Calculated properties

At the PBEsol+U level, CaSc2ZrO6 (R-3) shows a computed band gap of 4.36 eV.